{"formula": "Sr₃In₈Ga₃", "sg": "Immm, no. 71", "xc": "DFT (r2SCAN)", "R(450 nm) [%]": 68, "R(550 nm) [%]": 67, "R(633 nm) [%]": 62, "R(650 nm) [%]": 62}